Calculations on the reaction O-H* + Mo(NtBu)2(NMe2)2 → O-Mo(NtBu)(NHtBu)(NMe2)2* (Mo(NtBu)2(NMe2)2 = bis(tert-butylimido)bis(dimethylamido)molybdenum) on a-SiO₂ (4.1 OH/nm²) (10 Pa gas pressure, 1.45 nm² cell) with transition-state theory on ωB97M-V//r2SCAN+rVV10 (remark: r2SCAN+rVV10 missed its lab check on sticking probabilities; a lower path may exist; one patch of a glass that a learned potential made; the adsorbed and transition states count from slightly different forms of the surface; the product can fall back, so it assumes a further step that takes 1 s; the reference surface relaxed to a lower form; the slab has a lower form; with estimated vibrations) yield a log10 of the site-normalized net reaction rate in s⁻¹ at 150 °C, with competing channels neglected of -1.7, a log10 of the site-normalized net reaction rate in s⁻¹ at 250 °C, with competing channels neglected of -5.4, a log10 of the site-normalized net reaction rate in s⁻¹ at 350 °C, with competing channels neglected of -7.9 and a log10 of the site-normalized net reaction rate in s⁻¹ at 450 °C, with competing channels neglected of -9.7. With transition-state theory on ωB97M-V//r2SCAN+rVV10, we obtain for the reaction Ru(tmm)(CO)3 → Ru(tmm)(CO)2* + CO (Ru(tmm)(CO)3 = tricarbonyl(trimethylenemethane)ruthenium) at a full inhibitor layer of aniline (bound by aniline + OH* → C6H6N* + H2O; 4.5 per nm²), less one molecule per cell, on a-Al₂O₃ (7.2 OH/nm²) (10 Pa gas pressure, 1.11 nm² cell) (remark: not checked against measurements; from a constrained structure, not a true saddle; one patch of a glass that a learned potential made; the final products' energy is unknown; the slab has a lower form; with estimated vibrations) a log10 of the site-normalized net reaction rate in s⁻¹ at 150 °C, with competing channels neglected of -35.4, a log10 of the site-normalized net reaction rate in s⁻¹ at 250 °C, with competing channels neglected of -28.7 and a log10 of the site-normalized net reaction rate in s⁻¹ at 350 °C, with competing channels neglected of -24.1. With transition-state theory on r2SCAN+rVV10, we obtain for the reaction Ru(C6H6)(chd·H)* + H2 → Ru(chd·H)(H2)* + C6H6 (with the co-reactant's H-H bond parted) on amorphous Si3N4 with 4.3 NH2 and 4.3 NH per nm², carrying the product of N-H* + Ru(C6H6)(chd) → N-Ru(C6H6)(chd·H)* (10 Pa gas pressure, 1.16 nm² cell) (remark: not checked against measurements; a lower path may exist; its edge-sharing tetrahedra may be unusually reactive; one patch of a glass that a learned potential made; the precursor's own reaction is doubtful; the slab has a lower form) a log10 of the site-normalized net reaction rate in s⁻¹ at 150 °C, with competing channels neglected of -1.3, a log10 of the site-normalized net reaction rate in s⁻¹ at 250 °C, with competing channels neglected of -0.4, a log10 of the site-normalized net reaction rate in s⁻¹ at 350 °C, with competing channels neglected of 0.2 and a log10 of the site-normalized net reaction rate in s⁻¹ at 450 °C, with competing channels neglected of 0.6. With transition-state theory on optB88-vdW//r2SCAN+rVV10, we obtain for the reaction C4H10O3P* + H2 → BuPO3H2 + H* at a full inhibitor layer of butylphosphonic acid (bound by BuPO3H2 → PC4H10O3* + ½ H2; 5.7 per nm²) on clean Ru(0001) (10 Pa gas pressure, 1.57 nm² cell) (remark: r2SCAN+rVV10 missed its lab check on layers' densities and losses; includes a rearrangement of the surface; other bonds change too) a log10 of the site-normalized net reaction rate in s⁻¹ at 150 °C, with competing channels neglected of -7.7, a log10 of the site-normalized net reaction rate in s⁻¹ at 250 °C, with competing channels neglected of -5.8, a log10 of the site-normalized net reaction rate in s⁻¹ at 350 °C, with competing channels neglected of -4.6 and a log10 of the site-normalized net reaction rate in s⁻¹ at 450 °C, with competing channels neglected of -3.7.